With PBEsol, we obtain for Ge$_3$C (space group R3m) a phonon-limited resistivity at 300 K of 57.5 μΩ cm.

Calculations on Ta3In (space group P4/mmm) (+2.4% uniaxial strain along [001], other dimensions held) with r2SCAN yield a phonon-limited resistivity at 300 K of 30.4 μΩ cm.

With r2SCAN, we obtain for Ta$_3$Mo (space group P2/m) a phonon-limited resistivity at 300 K of 16.5 μΩ cm.

Calculations on Mo$_2$RuAl$_3$ (space group P6$_3$/mmc) (on the lattice of Nb2RuAl3) with r2SCAN yield a phonon-limited resistivity at 300 K of 76.6 μΩ cm.

Calculations on Y$_2$ZnAl (space group Fm$\bar{3}$m) with r2SCAN yield a phonon-limited resistivity at 300 K of 30.0 μΩ cm.

With PBEsol, we obtain for Mg7Zn (space group Fm-3m) a phonon-limited resistivity at 300 K of 5.7 μΩ cm.

Experiment gives TaB2 (P6/mmm) a resistivity of 33 μΩ cm (298 K). With r2SCAN, we obtain for TaB$_2$ (space group Pmmn) a phonon-limited resistivity at 300 K of 32.4 μΩ cm.

Calculations on MoIrGe (space group F-43m) with r2SCAN yield a phonon-limited resistivity at 300 K of 32.9 μΩ cm.

With PBEsol, we obtain for CaPdAl (space group P4/nmm) a phonon-limited resistivity at 300 K of 13.3 μΩ cm.

Experiment gives VSi2 (P6422) a resistivity of 66 μΩ cm (hexagonal). With r2SCAN, we obtain for C40 VSi2 (space group P6422) a phonon-limited resistivity at 300 K of 50.6 μΩ cm.

Calculations on CaNiSi$_3$ (space group I4mm) with PBEsol yield a phonon-limited resistivity at 300 K of 17.0 μΩ cm.

Calculations on Ta$_2$WIr (space group Fm$\bar{3}$m) with r2SCAN yield a phonon-limited resistivity at 300 K of 29.9 μΩ cm.

With PBEsol, we obtain for Y2InN (space group P63/mmc) a phonon-limited resistivity at 300 K of 39.2 μΩ cm.

Calculations on WRuIrRh (space group Pmmm) with r2SCAN yield a phonon-limited resistivity at 300 K of 9.8 μΩ cm.

In experiments on unstrained Ti2CGe (211 MAX phase, P63/mmc), the resistivity is 30 μΩ cm (300 K). Calculations on Ti$_2$CGe MAX phase (space group P6$_3$/mmc) (+1.5% biaxial strain in the (10-10) plane) with PBEsol yield a phonon-limited resistivity at 300 K of 17.4 μΩ cm.

Calculations on D03 Mg$_3$Y (space group Fm$\bar{3}$m) with PBEsol yield a phonon-limited resistivity at 300 K of 14.8 μΩ cm.